Calculated properties

Q: What does r2SCAN ΔSCF on r2SCAN+rVV10 geometries give for an S atom (in C6H13S; bonded to C, and to 4 Mo of the surface) of reacted HexSH (split into C6H13S (on Mo) and H (on Mo)) on clean Mo(110) surface (surface coverage 0.89 nm⁻²) (remark: its lab check passed, but had no case like this; other products may be lower)?
A: The BE(S 2p3/2) relative to the Fermi edge with single-line experimental calibration is 162.91 eV.

Task: estimate the RPBE ΔSCF on r2SCAN+rVV10 geometries result for an S atom (bonded to H and C, and to 2 W of the surface) of intact adsorbed HexSH on clean W(110) surface (surface coverage 0.88 nm⁻²) (remark: its lab check passed, but had no case like this; at best metastable, as a reacted form is lower).
Answer: BE(S 2p3/2) relative to the Fermi edge with single-line experimental calibration 164.08 eV

Task: estimate the r2SCAN ΔSCF on r2SCAN+rVV10 geometries result for an S atom (in CH3S; bonded to C, and to 2 Cu of the surface; one of 2 alike) of reacted Me2S2 (split into 2 × CH3S (on Cu)) on clean Cu(111) surface (surface coverage 1.14 nm⁻²) (remark: its lab check passed, but had no case like this; other products may be lower).
Answer: BE(S 2p3/2) relative to the Fermi edge with single-line experimental calibration 161.74 eV

Q: What does HSE06 ΔSCF on r2SCAN+rVV10 geometries give for an S atom (bonded to H and C, and to Hf of the surface) of intact adsorbed EtSH on amorphous HfO2 surface at a coverage of 6.7 OH per nm² (surface coverage 0.84 nm⁻²) (remark: its lab check passed, but had no case like this; one small patch, and a learned potential made the glass)?
A: The S 2p3/2 BE (vs. E_vac of the adsorbate-free surface, one-point calibration to experiment) is 168.37 eV.

Q: What does r2SCAN ΔSCF on r2SCAN+rVV10 geometries give for an S atom (in SH; bonded to H, and to Al of the surface) of reacted H2S (split into SH (on Al) and H (on O)) on bare α-Al2O3 (0001) substrate (surface coverage 0.73 nm⁻²) (remark: its lab check passed, but had no case like this; other products may be lower)?
A: The S 2p3/2 BE (vs. E_vac of the adsorbate-free surface, one-point calibration to experiment) is 166.95 eV.

Task: estimate the PBEsol ΔSCF on r2SCAN+rVV10 geometries result for an S atom (bonded to 2 H, and to Si of the surface) of intact adsorbed H2S on clean Si(100)-p(2×2) surface with asymmetric dimers (surface coverage 0.85 nm⁻²) (remark: its lab check passed, but had no case like this; at best metastable, as a reacted form is lower).
Answer: S 2p3/2 BE (vs. E_vac of the adsorbate-free surface, one-point calibration to experiment) 169.36 eV

Task: estimate the RPBE ΔSCF on r2SCAN+rVV10 geometries result for an S atom (bonded to 2 H, and to Ti of the surface) of intact adsorbed H2S on bare, unpassivated (001) surface of the C54 polymorph of TiSi2 (surface coverage 0.64 nm⁻²) (remark: its lab check passed, but had no case like this; the thin slab distorts; the surface is metastable, as it has a lower form; at best metastable, as a reacted form is lower).
Answer: BE(S 2p3/2) relative to the Fermi edge with single-line experimental calibration 164.23 eV

Q: What does RPBE ΔSCF on r2SCAN+rVV10 geometries give for an S atom (bonded to H and C, and to Ti of the surface) of intact adsorbed PhSH on bare TiN(100) (coverage 0.86 per nm²) (remark: its lab check passed, but had no case like this)?
A: The BE(S 2p3/2) relative to the Fermi edge with single-line experimental calibration is 164.43 eV.

Q: What does r2SCAN ΔSCF on HSE06 geometries give for an added S atom (bonded to 2 Si at 2.12 Å with an angle of 114°; 1.9 Å into the Si from the interface) at a regular Si-Si bond with added S (charge 0; 1.5 Å into the Si from the interface) in a stack of SiO2 on (001) silicon (model 3) (remark: atoms' shifts narrowly missed their lab check; one small model of the interface)?
A: The B.E. of the S 2p3/2 photoelectron line w.r.t. E_v of Si, after calibration to one measured line is 161.60 eV.

Q: What does r2SCAN ΔSCF on r2SCAN+rVV10 geometries give for an S atom (bonded to H and C, and to Ru of the surface; donating an H bond to O) of intact adsorbed EtSH on Ru(0001) with a quarter monolayer of atomic oxygen adsorbed at hcp hollows in a (2×2) arrangement (surface coverage 0.99 nm⁻²) (remark: its lab check passed, but had no case like this)?
A: The BE(S 2p3/2) relative to the Fermi edge with single-line experimental calibration is 163.28 eV.

Q: What does r2SCAN ΔSCF on r2SCAN+rVV10 geometries give for an S atom (bonded to 2 Ni and 2 Al of the surface) of adsorbed atomic S on NiAl(110) (clean surface) (surface coverage 1.08 nm⁻²) (remark: its lab check passed, but had no case like this)?
A: The BE(S 2p3/2) relative to the Fermi edge with single-line experimental calibration is 161.43 eV.

Task: estimate the r2SCAN ΔSCF on r2SCAN+rVV10 geometries result for an S atom (bonded to 3 Rh of the surface) of reacted COS (split into CO (on Rh) and S (on Rh)) on clean Rh(111) surface (surface coverage 1.01 nm⁻²) (remark: its lab check passed, but had no case like this; other products may be lower).
Answer: BE(S 2p3/2) relative to the Fermi edge with single-line experimental calibration 161.55 eV

Task: estimate the HSE06 ΔSCF on r2SCAN+rVV10 geometries result for an S atom (in CH3O3S; bonded to 3 O and C) of reacted MeSO3H (split into CH3O3S (on Si) and H (on O)) on dried amorphous SiO2, with strained, exposed Si and 1.4 free OH per nm² (coverage 0.69 per nm²) (remark: its lab check passed, but had no case like this; one small patch, and a learned potential made the glass; the surface is metastable, as it has a lower form; other products may be lower).
Answer: S 2p3/2 BE (vs. E_vac of the adsorbate-free surface, one-point calibration to experiment) 175.12 eV

Q: What does PBEsol ΔSCF on r2SCAN+rVV10 geometries give for an S atom (bonded to H and C, and to Ir of the surface) of intact adsorbed MeSH on bare Ir(111) (coverage 0.98 per nm²) (remark: its lab check passed, but had no case like this)?
A: The BE(S 2p3/2) relative to the Fermi edge with single-line experimental calibration is 163.67 eV.

Q: What does r2SCAN ΔSCF on r2SCAN+rVV10 geometries give for an S atom (in CH3S; bonded to C, and to 2 Si of the surface) of reacted MeSH (split into CH3S (on Si) and H (on Si)) on clean NiSi(010) (Pnma setting, b the shortest axis) (surface coverage 0.89 nm⁻²) (remark: its lab check passed, but had no case like this; the thin slab distorts; the surface is metastable, as it has a lower form; other products may be lower)?
A: The BE(S 2p3/2) relative to the Fermi edge with single-line experimental calibration is 162.88 eV.

Task: estimate the HSE06 ΔSCF on r2SCAN+rVV10 geometries result for an S atom (in SH, which has no bond to the surface; bonded to H; accepting 5 H bonds from N) of reacted H2S (split into SH (with no bond to the surface) and H (on N)) on AlN(10-10) with one NH2 on each surface Al atom and one H on each surface N atom (surface coverage 1.08 nm⁻²) (remark: its lab check passed, but had no case like this; other products may be lower).
Answer: S 2p3/2 BE (vs. E_vac of the adsorbate-free surface, one-point calibration to experiment) 164.74 eV